Relaxed structures from a DFT study of C2H4 adsorbed on bare β-Ga2O3(010)

They can include metastable forms and reference structures, such as a clean host or a free molecule. Learned potentials proposed many of the starting structures, and made any amorphous part.

A slab (C2Ga48H4O72), relaxed in r2SCAN+rVV10 with the first 40 atoms held:
126
Lattice="11.595 0 0 -2.9132 11.8541 0 0 0 29" pbc="T T F"
O 1.456 0.069 5.014
O 7.253 0.069 5.014
O 1.499 3.641 5.036
O 7.296 3.641 5.036
O 4.134 3.983 5
O 9.931 3.983 5
O -1.263 7.878 5.001
O 4.535 7.878 5.001
O 1.372 8.219 5.035
O 7.17 8.219 5.035
O 1.415 11.791 5.014
O 7.213 11.791 5.014
Ga 1.415 1.8 5.404
Ga 7.213 1.8 5.404
Ga -0.049 4.481 5.366
Ga 5.748 4.481 5.366
Ga 2.92 7.38 5.366
Ga 8.718 7.38 5.366
Ga 1.456 10.06 5.404
Ga 7.253 10.06 5.404
Ga 4.34 0.983 6.488
Ga 10.137 0.983 6.488
Ga 3.006 4.064 6.47
Ga 8.803 4.064 6.47
Ga -0.135 7.796 6.471
Ga 5.663 7.796 6.471
Ga -1.469 10.877 6.488
Ga 4.329 10.877 6.488
O 0.099 5.854 6.574
O 5.896 5.854 6.574
O 2.772 6.006 6.574
O 8.57 6.006 6.574
O 0.068 2.008 6.723
O 5.866 2.008 6.723
O 2.818 2.07 6.684
O 8.616 2.07 6.684
O 0.053 9.79 6.684
O 5.85 9.79 6.684
O 2.803 9.852 6.723
O 8.6 9.852 6.723
O 4.463 7.767 8.038
O 1.501 0.007 8.086
O 4.294 0.032 8.111
O 7.283 0.021 8.077
O 1.584 3.894 8.132
O 4.194 4.094 8.092
O 9.978 4.096 8.059
O -1.329 7.753 8.051
O 1.294 7.963 8.104
O 7.176 11.845 8.089
Ga 1.345 1.921 8.195
O 7.354 3.895 8.158
Ga 0.021 4.908 8.194
Ga 5.807 4.958 8.223
Ga 2.84 6.929 8.19
Ga 8.649 6.906 8.213
O 7.113 7.965 8.152
Ga 1.546 9.965 8.219
Ga 7.108 1.925 8.255
Ga 7.353 9.939 8.276
Ga -0.145 7.79 9.52
Ga 5.603 7.88 9.529
Ga 10.076 0.987 9.601
Ga 4.303 1.062 9.642
O 0.054 1.953 9.618
Ga 8.835 4.014 9.569
Ga 3.046 4.059 9.627
O 0.122 9.751 9.616
O 5.887 9.77 9.583
Ga -1.387 10.841 9.603
Ga 4.365 10.819 9.553
O 5.927 1.894 9.745
O 2.745 2.103 9.669
O 8.561 2.069 9.681
O 0.091 5.896 9.724
O 8.609 5.915 9.749
O 2.873 5.963 9.726
O 2.778 9.906 9.681
O 8.586 10.005 9.75
O 5.842 5.983 9.755
O -1.352 7.884 11.034
O 1.585 0.065 11.091
Ga 1.21 1.926 11.095
O 10.103 3.935 11.1
O 1.442 8.005 11.145
O 4.455 8.051 11.143
O 1.305 11.801 11.082
O 10.092 0.057 11.237
O 1.58 3.836 11.248
O 7.276 3.819 11.218
O 4.24 3.963 11.158
Ga 1.526 9.921 11.18
O 4.498 11.77 11.154
Ga 2.96 6.918 11.33
Ga 7.029 1.857 11.35
Ga 0.047 4.974 11.368
Ga 5.777 4.966 11.356
Ga 8.731 6.877 11.363
O 7.357 8.164 11.351
Ga 7.794 10.058 11.499
Ga 8.744 4.09 12.42
Ga -0.041 7.81 12.374
Ga 5.848 7.809 12.442
Ga 4.409 10.444 12.415
Ga 10.243 1.426 12.458
Ga 2.999 4.14 12.628
O 0.124 9.65 12.626
O 0.307 1.914 12.726
Ga -1.121 11.024 12.713
Ga 4.795 0.358 12.785
O 5.94 1.697 12.823
O 8.702 2.261 12.823
O 8.71 5.817 12.824
O 2.91 5.93 12.796
O 0.021 6.077 12.799
O 5.856 6.067 12.783
O 2.663 10.431 12.829
O 5.848 9.59 12.99
O 8.836 10.338 12.969
O 3.038 0.485 13.529
C 3.293 2.928 14.17
H 4.385 2.873 14.23
H 1.597 1.615 14.463
C 2.683 1.562 14.467
H 2.981 3.561 15.01
H 3.024 1.229 15.452
